Simulation summary

Within r²SCAN+rVV10 with HSE06 band edges, a H-for-Te substitution in α-GeTe (under the most favourable growth conditions for the dopant, Δμ_H = -0.71 eV and Δμ_Te = -0.08 eV relative to the elemental phases) (remark: not checked against measurements) is found to have a formation energy (charge +1, Fermi level at VBM) of 2.49 eV and a formation energy (charge -1, Fermi level at VBM) of 2.65 eV. Zn on Ce's site in ceria (CeO2) [Fm-3m] (in the growth that favours it most, with chemical potentials relative to the elements of -2.18 eV for Zn and -8.97 eV for Ce) was studied in r²SCAN with HSE06 band edges (remark: not checked against measurements), where its formation energy (charge -2, Fermi level at VBM) equals 7.01 eV and its ΔHf (EF = E_VBM + Eg/2) equals 3.38 eV.